{"formula": "RhSiSe₃Cl", "sg": "#8", "xc": "r²SCAN+rVV10", "calculated band gap [eV]": 1.46}
{"formula": "Ni2In2O5", "sg": "P-1", "xc": "r²SCAN+U", "density [g/cm³]": 6.92, "energy above competing phases [meV/atom]": 83}
{"formula": "FeCrTe5", "sg": "P21/c", "xc": "r²SCAN+rVV10", "formation energy [eV per atom]": -0.18}
{"formula": "Ba₃Nb₂Re₂O₁₂", "sg": "#224", "xc": "HSE06", "calculated band gap [eV]": 0.69}
{"formula": "InMoO6", "sg": "P21/m", "xc": "r²SCAN+rVV10", "remark": "the magnetic order is undecided", "net magnetic moment [μB per atom]": 0.00}
{"formula": "BeWN2", "sg": "Pnnm", "xc": "r²SCAN", "volume [Å³ per atom]": 8.9}
{"formula": "Au5BO4", "sg": "P2/c", "xc": "r²SCAN+rVV10", "calculated band gap [eV]": 0.00}
{"formula": "Nb₁₃B₂N₅(10-10) surface", "sg": "#143", "xc": "r²SCAN", "surface energy [J/m²]": 2.82}